{"compound": "ordered KNa0.5Li0.5ZnSe2", "space_group": "C222, #21", "system": "in the K2NaLiZn2Te4 lattice", "method": "GGA-PBEsol", "lowest optical-branch frequency at the BZ center (negative for an imaginary mode) [cm-1]": -29.24}
{"compound": "Mg2Co3Ga", "space_group": "R-3m", "system": "+2% biaxial strain in the (0001) plane, other dimensions held", "method": "r²SCAN", "lowest optical-branch frequency at the BZ center (negative for an imaginary mode) [cm-1]": 140.5}
{"compound": "Hf4PtCo", "space_group": "P4/mmm", "method": "MACE-MPA-0 (machine-learned potential)", "lowest optical-branch frequency at the BZ center (negative for an imaginary mode) [cm-1]": 53.33}
{"compound": "W2MoPd", "space_group": "P4/mmm, #123", "method": "r²SCAN", "lowest optical-branch frequency at the BZ center (negative for an imaginary mode) [cm-1]": 118.3}
{"compound": "WRuCo2", "space_group": "I-4m2", "method": "HSE06", "remark": "doubtful", "lowest optical-branch frequency at the BZ center (negative for an imaginary mode) [cm-1]": 112.9}
{"compound": "ScCN2F", "space_group": "Cmcm", "method": "GGA-PBEsol", "lowest optical-branch frequency at the BZ center (negative for an imaginary mode) [cm-1]": 126.8, "average high-frequency dielectric constant": 5.132, "long-wavelength index of refraction (isotropic average)": 2.265}
{"compound": "rock-salt CdS", "space_group": "Fm-3m", "system": "+0.5% biaxial strain in the (110) plane", "method": "MACE-MPA-0 (machine-learned potential)", "lowest optical-branch frequency at the BZ center (negative for an imaginary mode) [cm-1]": 111.3}
{"compound": "BaCaPd2O6", "space_group": "Amm2", "method": "GGA-PBEsol", "lowest optical-branch frequency at the BZ center (negative for an imaginary mode) [cm-1]": 89.07}